Calculated properties

gas-phase reaction HfCp2Cl2 + Si(NH2)3 → HfCp2Cl + SiCl(NH2)3, second reactant: a molecular model of a K centre, which is a threefold Si with an unpaired electron; surface modeled: silicon nitride
functional: transition-state theory with Eckart tunneling on PBE0-D3(BJ)//ωB97X-D3(BJ)
remark: not checked against measurements; a far lower saddle may exist; another path may be far faster; strong spin-orbit coupling is left out
log₁₀[k$_{∞}$(100 °C)/(cm³ molec⁻¹ s⁻¹)]: -16.4
log₁₀[k$_{∞}$(200 °C)/(cm³ molec⁻¹ s⁻¹)]: -16.3
log₁₀[k$_{∞}$(300 °C)/(cm³ molec⁻¹ s⁻¹)]: -16.2
log₁₀[k$_{∞}$(400 °C)/(cm³ molec⁻¹ s⁻¹)]: -16.1